Compound  Symmetry  Method  Remark  Result  experiment
Lu2Se3  Pnma  r²SCAN+rVV10  -  mass density 8.49 g/cm3; energy above the convex hull of competing phases 59 meV/atom; cohesive energy 5.49 eV atom⁻¹  -
LiZnFeF6  P-421m  r²SCAN+U  -  net spin moment 0.00 μB per atom  -
Sc3Zr3C2S4  P-6m2  DFT-r2SCAN  the magnetic order is undecided  net spin moment 0.07 μB per atom  -
CaRe2O8  I-4  DFT-r2SCAN  -  mass density 5.50 g/cm3; energy above the convex hull of competing phases 25 meV/atom; cohesive energy 5.76 eV atom⁻¹  CaRe2O8 (phase not stated): density = 4.94 g/cm³
PaNiGa  P-62m  DFT-r2SCAN  -  net spin moment 0.16 μB per atom  -
Sr2ZrTiO6  P21/c  DFT-r2SCAN  -  mass density 5.28 g/cm3; energy above the convex hull of competing phases 13 meV/atom; cohesive energy 6.61 eV atom⁻¹  -
PbFCl-type LaSeF  P4/nmm  DFT-HSE06  -  volume per atom 20.6 A^3/atom  -
Zr4CoNi5Sn4  P-42m  DFT-PBEsol  -  heat of formation -0.56 eV atom⁻¹  -